Calculated properties

r2SCAN meta-GGA run on Ti2Ta4N3 [Cm] finished: ρ(300 K) = 30.1 μΩ·cm
HSE06+D3(BJ) run on monoclinic Sc2O2IBr [#12] finished: formation energy = -3.02 eV atom⁻¹
PET-OMat-S (machine-learned potential) run on LuSc2S4 [C2/m] finished: formation energy = -1.99 eV atom⁻¹
HSE03 run on trigonal Tl2Se [#164], using the In2Se cell parameters finished: lowest q = 0 optical phonon frequency ν_opt (minus sign if imaginary) = 65.00 1/cm